With PBE0-D3(BJ)//ωB97X-D3(BJ), we obtain for gaseous RuCl2(CO) (name: carbonyldichlororuthenium) (remark: not checked against measurements; a ground state's spin is unsure) an ionization energy (adiabatic) of 9.17 eV. Calculations on an isolated pair of neutral Ni atoms (lowest electronic state found, spin-unrestricted) with scalar-relativistic r2SCAN yield an expectation value of the S² operator with the atoms 1.2 Å apart of 2.02, an expectation value of the S² operator with the atoms 1.3 Å apart of 2.02, an expectation value of the S² operator with the atoms 1.4 Å apart of 2.02, an expectation value of the S² operator with the atoms 1.5 Å apart of 2.02, an expectation value of the S² operator with the atoms 1.6 Å apart of 2.02 and an expectation value of the S² operator with the atoms 1.8 Å apart of 2.04. With harmonic transition-state theory on optB88-vdW//rev-vdW-DF2, we obtain for splitting of chemisorbed SiH3F into adsorbed SiH2F and a hydrogen adatom on Si-terminated TaSi2(10-12) (remark: the same calculation in rev-vdW-DF2 missed its lab check on barriers) a log₁₀ of the forward rate constant k_f (s⁻¹) at 200 °C of 12.7, a log₁₀ of the forward rate constant k_f (s⁻¹) at 300 °C of 12.8, a log₁₀ of the forward rate constant k_f (s⁻¹) at 400 °C of 12.9, a log10 of the reverse rate coefficient in s⁻¹ per surface site at 300 °C, for unit coverages of the reacting species of 9.7 and a log10 of the reaction probability per incident gas molecule at 300 °C of 0.0. Calculations on the reaction Ru(C6H6)(chd·H)* + H2 → RuH(C6H6)* + chd·H2 on methylated amorphous SiO2 (a model of SiOCH), with 2.8 Si-CH3 and 1.4 OH per nm², carrying the product of O-H* + Ru(C6H6)(chd) → O-Ru(C6H6)(chd·H)* (1.45 nm² supercell) with r2SCAN+rVV10 (remark: not checked against measurements; one patch of a glass that a learned potential made; the slab may have a lower form) yield a reaction energy from the separated reactants to the adsorbed products of -0.53 eV, a reaction energy from the separated reactants to the separated products of 0.90 eV, an overall energy change from isolated reactants to isolated products (with annealing of the surface) of 0.66 eV and an energy of desorption of the volatile product of 1.43 eV. Calculations on Y3Ni6Al2 (space group Im-3m) (r2SCAN lattice parameters and atomic positions) with r2SCAN+SOC yield a ρλ at constant λ of 27.0 ×10⁻¹⁶ Ω m². Calculations on a free-standing [110] nanowire (d = 1.46 nm) of nickel monoaluminide (space group Pm-3m) (58-atom Al29Ni29 repeat unit) with r2SCAN (remark: not checked against measurements) yield an energy per atom relative to the bulk crystal at 0 K of 0.466 eV atom⁻¹ and an excess energy per unit nominal surface area at 0 K of 2.33 J m-2. Calculations on the aqueous conversion of [Bi(NH3)2(H2O)6]³⁺ (dodecahedral, singlet) to [Bi(NH3)2(H2O)4]³⁺ (pentagonal pyramidal, singlet) (balanced by liquid water) with LC-ωPBE-D3(BJ)/SMD//B3LYP-D4 with no outer waters (remark: not checked against measurements) yield a ΔG°(25 °C) of -2.8 kJ mol⁻¹. Calculations on an O vacancy occupied by a single H atom in amorphous In-Ga-Zn-O (In:Ga:Zn = 4:2:3) (average over sites, Fermi energy at the conduction band bottom, with respect to ½O2 and ½H2) with HSE06 (relaxed in HSE06) (remark: a learned potential made the glass; not checked against measurements) yield a ΔE_f (charge +1) of 3.06 eV. Calculations on the gas-phase dissociative ionization e⁻ + VO(OMe)3 → VO(OMe)2 + OCH3⁺ (rearranged) + 2 e⁻ with r2SCAN-D4//ωB97X-D3(BJ) (remark: not checked against measurements) yield a thermodynamic energy threshold E_thr at 0 K of 11.25 eV. Calculations on an O atom (bonded to 4 In at 2.09 to 2.24 Å) in amorphous In-Ga oxide (In:Ga = 3:1) (defect-free, quenched sample 2) with r2SCAN with semicore states (remark: such values missed their lab check; a learned potential made the glass) yield a ¹⁷O quadrupolar coupling constant C_Q of 2.92 MHz. With scalar-relativistic ωB97M-V, we obtain for an isolated pair of neutral N and Rb atoms (lowest electronic state found, classical scattering by the repulsive part of the potential, by centre-of-mass energy) (remark: not checked against measurements) a momentum transfer cross-section σ_mt at a collision energy of 100 eV of 2.58 Å², a momentum transfer cross-section σ_mt at a collision energy of 300 eV of 1.52 Å², a momentum transfer cross-section σ_mt at a collision energy of 1000 eV of 0.703 Å² and a momentum transfer cross-section σ_mt at a collision energy of 3000 eV of 0.307 Å². Calculations on an O atom (bonded to 4 In at 2.05 to 2.27 Å) in amorphous InGaZnO4 of low density (5.53 g/cm³) (defect-free, quenched sample 5) with r2SCAN with semicore states (remark: such values missed their lab check; a learned potential made the glass) yield a ¹⁷O quadrupolar coupling constant C_Q of 1.66 MHz. With r2SCAN+rVV10, we obtain for an N atom (bonded to 2 C and Zr, and to 2 Mo of the surface) of intact adsorbed Zr(NMe2)4 on O(2×1)/Mo(110) with threefold-hollow adsorption at θ_O = 0.5 (surface coverage 0.89 nm⁻²) (remark: partly dissociated, with a bond stretched by over 18%) a smallest bonded N–C distance of 1.48 Å, a max. N-C bond distance of 1.49 Å, an interatomic distance between bonded N and Zr atoms of 2.51 Å, a shortest N–Mo bond length to the surface of 2.34 Å, a max. N-Mo bond length (adsorbate-substrate) of 2.45 Å and a perpendicular height above the outermost heavy atom of the adsorbate-free substrate of 1.0 Å. Calculations on CH3CH* → CH3* + CH* on Si-terminated NbSi2(10-12) with RPBE//rev-vdW-DF2 (remark: not checked against measurements) yield a reaction energy at infinite separation of the adsorbed species of -0.38 eV. Calculations on HF on Rh(111) with rev-vdW-DF2 (remark: this method missed its lab check on binding energies) yield an adsorption free energy in the harmonic approximation at 200 °C and 10 Pa of 0.69 eV, an adsorption free energy in the harmonic approximation at 300 °C and 10 Pa of 0.87 eV and an adsorption free energy in the harmonic approximation at 400 °C and 10 Pa of 1.04 eV. Calculations on CH3NC(CH3)(O)NCH3_ads → Me-amd_ads + O_ads on the (10-15) face of Ru (Me-amd: N,N'-dimethylacetamidinate) with optB88-vdW//rev-vdW-DF2 (remark: the same calculation in rev-vdW-DF2 missed its lab check) yield a transition-state energy relative to the adsorbed reactant of 0.45 eV.